When Zr₃C₂N (P3̄m1) is calculated with PBEsol, the ρ(300 K) is 11.6 μΩ-cm.
We ran HSE06 on Y₂VO₄(AsO₄) (I4̄m2) and found that its a-axis lattice thermal conductivity at room temperature (BTE, HSE06) is 7.75 W/(m·K), its lattice thermal conductivity along the b axis at room temperature from the Boltzmann transport equation with HSE06 is 7.75 W/(m·K), its lattice thermal conductivity along the c axis at room temperature (BTE, HSE06) is 11.06 W/(m·K), its MFP below which phonons contribute 50% of κ_lat at room temperature (HSE06, BTE) is 28.1 nm, its mean lattice contribution to the thermal conductivity at room temperature with all elements monoisotopic (Boltzmann equation, HSE06) is 8.86 W/(m·K) and its proportion of heat-carrying phonon scattering due to 4-phonon interactions at room temperature (Peierls-Boltzmann equation, HSE06 hybrid functional) is 5.6 %.
When Ti₃SiN₄ (Pm3̄m) is calculated with HSE06, the mean atomic volume is 9.3 Å³ per atom.
We ran Meep, on r²SCAN on Ti₃GaC (Cmcm) (gap: HSE06) and found that its mask-induced best-focus difference between two pitches is 7.2 nm and its dense-line contrast of the mask is 93.8 %.